DFT results

We ran r2SCAN on the Nb2Ru3Ti(10-10) surface (P-3m1, trigonal) (slab thickness = 3.8 Å) and found that its surface formation energy is 2.54 J/m².

We ran PBEsol on a Sb-for-Te substitution in PtSeTe (C2/m, monoclinic) (on 1 of 12 sublattice sites) and found that its substitution energy is -0.01 eV.

When NiPt2Y3 (P2_1/m, monoclinic) is calculated with MACE-MPA-0 (machine-learned potential), the V/N is 21.9 Å3/atom.

When vanadium at a substitutional site (14-fold site) in delta-Cr (on 1 of 32 sublattice sites) is calculated with r2SCAN, the D(E) averaged from about 0.4 eV below to about 0.4 eV above E_F is 0.692 states/eV per atom.